First-principles data

When a Ga atom (with a share of the trapped electrons; neighbours O at 1.86, 1.88 and 2.03 Å; nearest metal Ga at 2.72 Å; 1.51 Å from the defect) at an O vacancy (charge 0; the missing O was bonded to 2 Ga and 1 Zn; nearest metals Ga at 1.5 Å, Ga at 1.7 Å, Zn at 2.6 Å, Zn at 3.2 Å and Ga at 3.6 Å) in amorphous Ga-Zn oxide (Ga:Zn = 2:1) is calculated with LAK ΔSCF on r2SCAN geometries (remark: not checked against measurements; a learned potential made the glass), the core-level Ga 2p binding-energy shift (relative to its element's mean in the defect-free film) is -0.12 eV.

We ran r2SCAN+rVV10//rev-vdW-DF2 on the reaction Hf(HCl)Cp2(NH)Cl* → HfCp2(NH)Cl* + HCl* on Hf/N-terminated HfN(100) (remark: the same calculation in rev-vdW-DF2 missed its lab check; an adsorbate's ring lies on the surface, and has nearly left its metal; the barrier may be far too high, as the path may not begin at the reactant's lowest pose; a reactant or product has no intact minimum) and found that its activation barrier from the adsorbed reactant is 2.07 eV.

When the reaction Rh(hfac)(CO)2* + H* → Rh(CO)2* + Hhfac* on Rh(211) (Hhfac: hexafluoroacetylacetone (enol), hfac: hexafluoroacetylacetonate) is calculated with harmonic transition-state theory on r2SCAN+rVV10//rev-vdW-DF2 (remark: the same calculation in rev-vdW-DF2 missed its lab check on barriers; only an estimate, as no saddle converged; the slab's lower magnetic state isn't used), the log10 of the forward rate constant in s⁻¹ (200 °C, per site at unit coverages) is 3.0, the log10 of the forward rate constant in s⁻¹ (300 °C, per site at unit coverages) is 4.7, the log10 of the forward rate constant in s⁻¹ (400 °C, per site at unit coverages) is 6.0 and the log10 of the backward rate constant in s⁻¹ (300 °C, per site at unit coverages) is 4.0.

We ran HSE06 on r2SCAN geometries on an In atom (bonded to 6 O; 3.96 Å from the defect) at interstitial H (charge +1; as a hydroxyl; nearest metals In at 2.6 Å, In at 2.7 Å, In at 2.7 Å, Zn at 2.9 Å and Ga at 2.9 Å) in a-InGaZnO (In:Ga:Zn = 5:1:6) (remark: such values missed their lab check, which had only other elements; a learned potential made the glass; includes a lasting rearrangement of the glass) and found that its quadrupole coupling C_Q of ¹¹⁵In is -123 MHz.

We ran ωB97M-V//ωB97X-D3(BJ) on the gas-phase dissociative ionization e⁻ + Nb(iPr)F4 → Nb(iPr)F3 + F⁺ + 2 e⁻ (remark: not checked against measurements) and found that its thermochemical threshold energy at 0 K is 22.77 eV.

We ran HSE06 on Ag on Ti's site in tetragonal SrTiO3 [I4/mcm] (charge -1, spin 1, about C1 symmetry, nucleus: Ti with 6 O at 1.88 to 2.04 Å, 3.94 Å from the atom with the most spin) (remark: not checked against measurements; some of the distortion may be the host's own) and found that its quadrupole coupling eQVzz/h of ⁴⁷Ti is -19.5 MHz and its field-gradient asymmetry η is 0.18.

When the oxidation of the Si–C bond in Si(OH)F$_{2}$-CH$_{3}$ (a cluster model of a low-k organosilicate dielectric) by aqueous H$_{2}$O$_{2}$ (3 further explicit waters, etchant at 1 mol/L, multistep oxidation) is calculated with ωB97M-V/SMD//B3LYP-D4 (remark: this method missed its lab check; in ωB97M-V/SMD it lies below a neighboring minimum, so is no barrier from that side), the Gibbs energy of the first transition state relative to the separated reactants (Si-O forms and H transfer, 25 °C) is 52.0 kJ/mol.

We ran r²SCAN on an Al$_\text{N}$ center in wurtzite AlN (net spin 0 μB at charge +4 and 1 μB at charge +3) (remark: the same atoms are lower as another defect; one charge is never the lowest (negative U); an unsure charge correction; one vibration describes it poorly; such barriers missed their lab check, and real ones can be far lower) and found that its Marcus capture barrier (electron capture at charge +4) is 0.60 eV, its classical capture barrier from the configuration-coordinate curves (hole capture at charge +3) is 0.11 eV and its Marcus capture barrier (hole capture at charge +3) is 0.08 eV.

When SiH$_{4}$ adsorbed on (112)-oriented, Si-terminated tetragonal WSi$_{2}$ after predeposition of 14.5 Si atoms per nm² (1.24 nm² cell) is calculated with rev-vdW-DF2 (remark: the surface itself rearranges; the layer rearranges into a lower form than its reference; an adsorbed state may be short-lived; the search may have missed a lower arrangement of the layer), the net Bader charge on the adsorbate is -0.03 e, the work function change on adsorption is 0.01 eV and the highest harmonic wavenumber of the adsorbate is 2176 cm-1.

When an In atom (bonded to 5 O; 2.84 Å from the defect) at an O vacancy with one H 4.0 Å away (charge -1; as H on metal; the missing O was bonded to 2 In and 2 Zn; the metals nearest to the vacant site are In at 1.3 Å, In at 1.7 Å, In at 2.8 Å, Zn at 3.8 Å and Ga at 3.8 Å) in a-InGaZnO (In:Ga:Zn = 3:1:2) is calculated with LAK on r2SCAN geometries (remark: such values missed their lab check, which had only other elements; a learned potential made the glass; metals trap two of the electrons, and in HSE06 such forms are almost never as stable as charge +1), the quadrupole coupling C_Q of ¹¹⁵In is 431 MHz.

When the first intermediate (INT1) of the SiH$_{3}$-GeH$_{3}$ + NH$_{2}$O⁻ reaction in water (Si–Ge bond cleavage, cluster model of SiGe) (3 further explicit waters, etchant at 1 mol/L, associative path; at this point: adduct) is calculated with ωB97M-V/SMD//B3LYP-D4, the Si-Ge Wiberg bond order (bond to the leaving group) is 0.74, the intrinsic atomic orbital charge on the central Si is 0.68 e, the intrinsic atomic orbital charge on the leaving Ge is 0.00 e and the Si-O Wiberg bond order (new bond) is 0.40.

When one H2O molecule on free-standing graphene with a 16-atom hole (four rings, fused as in pyrene) whose 10 rim atoms each carry one F is calculated with HSE06-D3(BJ) on r2SCAN+rVV10 geometries (remark: r2SCAN+rVV10 missed its lab check on the few such cases measured), the adsorption energy (in its physisorption well, negative if bound) is -0.192 eV.

When the breaking of the germanium-germanium bond in GeH$_{2}$(GeH$_{3}$)-GeH$_{3}$ (a molecular model of germanium) by the HF$_{2}$⁻ ion in water (4 further explicit waters, etchant at 1 mol/L, direct path with no adduct) is calculated with LC-ωPBE-D3(BJ)/SMD//B3LYP-D4 (remark: this method missed its lab check; the vibrations don't confirm a saddle), the Gibbs energy of the second transition state relative to the separated reactants (H transfer, 25 °C) is 157.1 kJ/mol.

When a Ru$_\text{i}$ center in zinc-blende AsGa [F$\bar{4}$3m] (net spin 0 μB at charge +2 and 1 μB at charge +1) is calculated with HSE06 + one-dimensional multiphonon theory (remark: other routes probably dominate; such values missed their lab check badly, and real capture can be far faster), the direct multiphonon capture cross-section at 300 K (hole capture at charge +1) is 8e-19 cm², the direct multiphonon capture cross-section at 150 K (hole capture at charge +1) is 6.3e-19 cm², the direct multiphonon capture cross-section at 450 K (hole capture at charge +1) is 8e-19 cm², the direct multiphonon capture coefficient at 300 K (hole capture at charge +1) is 1.2e-11 cm³/s and the activation energy of the capture cross-section near 300 K (hole capture at charge +1) is 0.00 eV.

When a vanadium atom occupying a Si lattice site paired with interstitial H in 4H-CSi (4H polytype, charge +1, spin 1/2, on the quasi-cubic site of Si, about C1 symmetry, nucleus: Si with 4 C at 1.85 to 1.95 Å and 1 V at 2.62 Å, 2.62 Å from the atom with the most spin) is calculated with DD-PBE0 on HSE06 geometries (remark: the isotropic part lacks core polarization), the isotropic ²⁹Si hyperfine coupling a is -35.1 MHz and the axial ²⁹Si hyperfine coupling b (A∥ = a + 2b) is -1.15 MHz.

We ran r²SCAN on a Ga atom (bonded to 5 O; 2.34 Å from the defect) at interstitial H (charge -1; as a hydroxyl; nearest metals Ga at 2.3 Å, In at 2.7 Å, Zn at 2.7 Å, In at 2.9 Å and In at 3.0 Å) in a-InGaZnO (In:Ga:Zn = 2:1:3) (remark: such values missed their lab check; a learned potential made the glass; the structure isn't a minimum in HSE06; it may ionize in a larger cell; metals trap two of the electrons, and in HSE06 such forms are almost never as stable as charge +1) and found that its quadrupole coupling C_Q of ⁷¹Ga is -14.6 MHz and its field-gradient asymmetry η is 0.09.

When polar orthorhombic (Pca21) HfO2 with Lu on 6.25% of the cation sites and compensating vacancies on 1.56% of the O sites ((111) film at -2% biaxial strain, one quasi-random Hf30Lu2O63 cell, uniform polarization reversal through the tetragonal structure) is calculated with r2SCAN+rVV10 (remark: not checked against measurements), the switching barrier is 54.6 meV per formula unit, the energy of the reversed state relative to the start, with the dopants left in place is 12.4 meV per formula unit, the spontaneous polarization (half the charge switched along c) is 53.0 μC/cm² and the spontaneous polarization (normal to the film) is 31.5 μC/cm².

We ran r2SCAN-D4//ωB97X-D3(BJ) on the gas-phase abstraction reaction of RhH(CO)$_{4}$ with CF$_{3}$ to give Rh(CO)$_{4}$ and CHF$_{3}$ (remark: the same calculation in ωB97M-V missed its lab check on activation energies) and found that its activation enthalpy at 298 K (from separated reactants, doublet path) is -8.3 kJ/mol.

When polar orthorhombic (Pca21) Hf0.5Zr0.5O2 with C on 1.56% of the anion sites and compensating vacancies on 1.56% of the O sites (stress-free, one quasi-random Hf16Zr16CO62 cell, uniform polarization reversal with oxygen crossing the cation planes, through Pbcm) is calculated with r2SCAN+rVV10, the volume per cation site (at the transition state) is 32.94 Å³ and the calculated band gap (at the transition state) is 2.06 eV.

We ran CCSD(T)//ωB97X-D3(BJ) on the gas-phase dissociative electron attachment e⁻ + BBr3(PMe3) → BBr2(PMe3)⁻ + Br (remark: not checked against measurements) and found that its thermochemical threshold energy at 0 K is 3.37 eV.

When an O atom (bonded to 3 Ga at 1.84 to 2.05 Å) in amorphous gallium zinc oxide with an atomic Ga:Zn ratio of 5:1 (defect-free, quenched sample 8) is calculated with r2SCAN with semicore states (remark: such values missed their lab check; a learned potential made the glass), the quadrupole coupling C_Q of ¹⁷O is 5.16 MHz.

We ran rev-vdW-DF2 on Al(N(CH$_{3}$)$_{2}$)2* + CuCl* → Al(N(CH$_{3}$)$_{2}$)2Cl* + Cu* on η2-CuAl(001) (axis convention b < c < a), Al/Cu termination and found that its Cu-Cl distance in the transition state (breaking bond) is 2.56 Å, its Al-Cl distance in the transition state (forming bond) is 2.61 Å, its magnitude of the transition state's imaginary frequency (rigid slab) is 121 cm-1, its net Bader charge on the adsorbate in the transition state is -0.98 e and its zero-point correction to the forward barrier is -0.02 eV.

When a Ga atom (bonded to 5 O at 1.84 to 2.16 Å) in amorphous indium gallium oxide with an atomic In:Ga ratio of 2:1 (defect-free, quenched sample 6) is calculated with LAK on r2SCAN geometries (remark: such values missed their lab check; a learned potential made the glass), the quadrupole coupling C_Q of ⁷¹Ga is 17.5 MHz.

We ran r2SCAN molecular dynamics on one impact of a neutral 25 eV Ar atom on initially bare monoclinic HfO2(-111), after adding 10.7 HCl per nm² (incident along the normal, on a line that passes 1.65 Å from Cl 1.4 Å below the top and 0.67 Å from H 4.0 Å below the top, slab at 0 K, depths below the host's highest atom, negative above it) (remark: one trajectory, not a mean) and found that its depth of the projectile (at 36.9 fs) is -0.82 Å, its depth of the projectile (at 42.9 fs) is -0.17 Å, its depth of the projectile (at 79.1 fs) is 3.17 Å, its depth of the projectile (at 183.7 fs) is 3.63 Å, its depth of the projectile (at 365.9 fs) is 0.92 Å and its depth of the projectile (at 504 fs) is -1.54 Å.